First-principles data

[GGA-PBEsol] cubic Mg₂RuRh in Fm3̄m, No. 225, wavelength: 633, thickness: 10: mean absorption of a small sphere in water from 400 to 700 nm = 28.1 μm² per μm³, mean absorption of a small sphere in water from 700 to 1350 nm = 2.6 μm² per μm³, mean ε2 of the transitions between bands from 800 to 2500 nm = 23.8
[r²SCAN] trigonal LiMgHfH₅ in P3m1, No. 156: calculated band gap = 0.0 eV
[linear response in PBEsol] cubic RhHg₂ in Fm3̄m, No. 225: electron-phonon coupling λ = 0.23
[r²SCAN+rVV10] hexagonal Cs₃Li₂GeAs₃ in P6̄2m, No. 189: magnetic moment = 0.0 μB per atom